DFT results

formula; symmetry; case; method; remark; theoretical band gap [eV]; expt.
Mg4Sn3GeP8; P1, no. 1; -; HSE; -; 2.2; -
BaSr2O3; C2/c, no. 15; -; r²SCAN; -; 3.2; -
Cr8Al; I4/mmm, no. 139; -; r2SCAN-L; -; 0.0; -
NiAs-type niobium(II) sulfide; P63/mmc, no. 194; uniaxially strained by +3% along [1-100], zero transverse strain; HSE12; -; 0.0; -
PuGe3; Pm-3m; -; HSE; not the ground state; 0.0; -
Nb4GaC3; P63/mmc, no. 194; -; vdW-DF2; -; 0.0; -
bcc elemental tantalum; -; +0.5% (111) biaxial strain; LDA; -; 0.0; unstrained Ta (Im-3m): band gap 0 eV (a metal, no gap)
Heusler MnCo2Si; Fm-3m, no. 225; -; M06-SX; -; 0.0; band gap 0 eV (full-Heusler, metallic, no gap)
Sc4As2Se3; C2/m; +3% uniaxial strain along [010]; SG4; -; 0.0; -
Mo2CrPdN; P4/mmm, no. 123; -; HSE; doubtful; 0.0; -
ordered AlP0.2Sb0.8; R3m, no. 160; -; HSE; -; 0.9; -
Y3PbC; Pm-3m, no. 221; -0.8% (110) biaxial strain; HSE; -; 0.0; -
Li2CdSiS2Se2; Fmm2, no. 42; -; r2SCAN0; -; 4.0; -
oxygen; P42/mnm, no. 136; pressurized to 6 GPa; r2SCAN+D3(BJ); -; 0.7; -
Ga4Al3Sb2As5; Imm2; -; PBE0; -; 1.8; -
GeSiCSn; Pmm2, no. 25; -; r²SCAN; -; 0.0; -
NiPdSn8; C222, no. 21; -; LAK; -; 0.0; -
Ti2AlC MAX phase; -; +1.5% (10-10) biaxial strain; optPBE-vdW; -; 0.0; unstrained Ti2AlC (MAX phase, P63/mmc): band gap 0 eV (a metal, no gap)
perfluoromethane phase II; -; -; r2SCAN+D3(BJ); -; 10.5; -
PbB2S4; I422; -; r²SCAN; -; 2.8; -
TaFeB; Cmcm, no. 63; pressurized to 8 GPa; r2SCAN+rVV10; -; 0.0; -
HfPd5Al4; P4/mmm, no. 123; -; HSE; -; 0.0; -
Y2NbVO8; I-4m2; -; DD-RSH-CAM; -; 6.6; -
3R-tungsten(IV) sulfide; -; +1% axial strain in the [1-100] direction; r2SCAN+D3(BJ); -; 1.1; unstrained WS2 (3R, R3m): optical gap 2.07 eV